When tetragonal cadmium indium selenide (CdIn2Se4) (I-42m, no. 121) is calculated with r²SCAN with spin–orbit coupling, the thermopower of the undoped material at 600 K assuming DOS-proportional scattering is -954 μV/K and the thermopower of the undoped material at 900 K assuming DOS-proportional scattering is -636 μV/K.
We ran r2SCAN on tetragonal strontium hydride bromide (SrHBr) (P4/nmm, no. 129) and found that its optical dielectric constant is 3.63, its ionic permittivity is 5.53, its RI is 1.91, its birefringence magnitude is 0.003, its below-bandgap Fresnel reflectance is 0.097 and its αe is 7.30 Å³ per formula unit.
We ran HSE06 on h-terbium indate and found that its optical dielectric constant is 3.84, its RI is 1.96, its birefringence magnitude is 0.030, its below-bandgap Fresnel reflectance is 0.105 and its αe is 8.19 Å³ per formula unit.
When rhombohedral hafnium disulfide (HfS2) (R-3m, no. 166) is calculated with r²SCAN+rVV10, the cell volume per atom is 22.6 Å^3/atom.
We ran r²SCAN+U on tetragonal chromium oxide trifluoride (CrOF3) (P41, no. 76) (300 K) and found that its third- to second-order force ratio F3/F2 in percent at classical thermal displacements is 17, its Γ_4ph as a percentage of Γ_total for heat-carrying phonons is 19 and its tunnelling contribution as a percentage of thermal conductivity is 25.
When n-type conduction in 6H-zinc selenide is calculated with r²SCAN with spin–orbit coupling, the S (600 K, doping 1e+18 cm⁻³) is -321 μV/K, the S (600 K, doping 1e+19 cm⁻³) is -145 μV/K and the S (600 K, doping 1e+20 cm⁻³) is -40 μV/K.
We ran r2SCAN on BaAg2GeS4 (I-42m) (remark: signs depend on the cell's orientation) and found that its linear EO (Pockels) coefficient r41 is 2.74 pm/V and its linear EO (Pockels) coefficient r63 is 2.25 pm/V.
We ran r2SCAN on Ni2HfGa (Fm-3m) and found that its rms vibrational amplitude of nickel along a single axis at T = 298 K is 0.112 Å, its rms vibrational amplitude of hafnium along a single axis at T = 298 K is 0.085 Å and its rms vibrational amplitude of gallium along a single axis at T = 298 K is 0.084 Å.
When Zn2GeSiP4 (I-4) is calculated with HSE06, the optical dielectric constant is 9.28, the RI is 3.05, the birefringence magnitude is 0.027, the below-bandgap Fresnel reflectance is 0.256 and the αe is 27.2 Å³ per formula unit.
We ran r2SCAN on Ca2ZnAsN (P21/m) (at 600 K) and found that its κ_lat is 2.1 W m-1 K-1, its kL (no isotope scattering) is 2.1 W m-1 K-1, its κ_lat (grain size 100 nm) is 1.6 W m-1 K-1, its lattice thermal diffusivity is 1.0 mm²/s, its CV/V is 2.05 MJ/(m³ K) and its heat-capacity-weighted anharmonic linewidth-to-frequency ratio in percent is 4.8.
When γ-Fe2O6W (300 K) is calculated with r²SCAN+U, the upper cut-off frequency enclosing 50% of the integrated spectral thermal conductivity κ(ω) is 67 cm⁻¹ and the upper cut-off frequency enclosing 90% of the integrated spectral thermal conductivity κ(ω) is 191 cm⁻¹.
When SrCaSn (Pnma) (at 300 K) is calculated with r2SCAN, the cutoff frequency for 50% of the phonon heat transport in 100 nm grains is 49 cm⁻¹ and the cutoff frequency for 90% of the phonon heat transport in 100 nm grains is 86 cm⁻¹.
When monoclinic O11Sr4Zr4 (Pm, no. 6) is calculated with r2SCAN (remark: without LO-TO splitting), the maximum zone-center phonon frequency (no LO-TO splitting) is 778 cm⁻¹.
When orthorhombic AuClTe2 (Cmcm, no. 63) is calculated with r²SCAN with spin–orbit coupling (remark: The undoped crystal's own electrons and holes change the coefficient by 10 μV/K or more up to 10²⁰ per cm³ at 300 K, up to 10²⁰ at 600 K and up to 10²⁰ at 900 K, and the second set's often at heavier doping and lower temperature too. Those values, of which some even have their sign reversed, hang on the overlap, and on giving electrons and holes the same relaxation time. r2SCAN can close a real gap. HSE06 gives these bands no gap), the intrinsic S at 300 K is -3 μV/K, the intrinsic S at 600 K is -4 μV/K and the intrinsic S at 900 K is -9 μV/K.
When cubic BiCoTi (F-43m, no. 216) (300 K) is calculated with r2SCAN, the cutoff frequency for 50% of the phonon heat transport in 100 nm grains is 79 cm⁻¹ and the cutoff frequency for 90% of the phonon heat transport in 100 nm grains is 210 cm⁻¹.
We ran r2SCAN on monoclinic AuSn (P21/m, no. 11) and found that its phonon cutoff frequency is 138 cm⁻¹, its DOS-weighted average phonon frequency ωav is 80 cm⁻¹, its Debye temp. (from avg. phonon frequency) is 154 K, its width of the largest phonon bandgap is 0 cm⁻¹, its zero-point energy is 14.9 meV atom⁻¹ and its heat capacity per unit mass at constant volume and 298 K is 0.156 J/(g K).
We ran HSE06 on the inner-shell 3d5/2 electrons of Pd atoms in cubic AsPdS (P213, no. 198) and found that its binding energy EB (EF = 0) is 334.37 eV.
When trigonal BaMoO6Pd (P312, no. 149) is calculated with r2SCAN, the Ba-projected mean phonon frequency is 87 cm⁻¹, the Pd-projected mean phonon frequency is 250 cm⁻¹, the Mo-projected mean phonon frequency is 238 cm⁻¹ and the O-projected mean phonon frequency is 429 cm⁻¹.
We ran r2SCAN on tetragonal CaGe3 (I4/mmm, no. 139) and found that its a-axis plasma energy is 5.3 eV and its Drude plasma energy ħω_p in the c direction is 3.6 eV.
We ran r2SCAN on tetragonal Cu2La2Mg (P4/mbm, no. 127) and found that its λep is 0.75, its share of the total EPC constant due to the three lowest-frequency phonon branches is 22 %, its SC transition temperature (Tc) is 3.1 K, its Tc (anisotropic) is 3.2 K, its superconducting transition temperature from the McMillan formula is 3.4 K and its Allen-Dynes superconducting critical temperature is 3.5 K.
When monoclinic CeSSe2 (P21/m, no. 11) (600 K) is calculated with r²SCAN+rVV10, the κ_lat is 0.97 W m-1 K-1, the kL (no isotope scattering) is 0.97 W m-1 K-1, the κ_lat (grain size 100 nm) is 0.83 W m-1 K-1, the lattice thermal diffusivity is 0.62 mm²/s, the CV/V is 1.56 MJ/(m³ K) and the heat-capacity-weighted anharmonic linewidth-to-frequency ratio in percent is 6.9.
We ran r²SCAN+U and HSE06 on monoclinic O12V5 (C2, no. 5) (remark: signs depend on the cell's orientation) and found that its d34 coefficient is -16.0 pC/N and its d36 coefficient is 15.5 pC/N.
When rhombohedral alane (AlH3) (R-3c, no. 167) is calculated with r2SCAN, the rms vibrational amplitude of aluminum along a single axis at T = 0 K is 0.052 Å and the rms vibrational amplitude of hydrogen along a single axis at T = 0 K is 0.135 Å.
We ran r²SCAN+rVV10 on monoclinic CaSe6Sn5 (C2/m, no. 12) (remark: has imaginary modes; may be too low, without LO-TO splitting) and found that its phonon cutoff frequency is 201 cm⁻¹.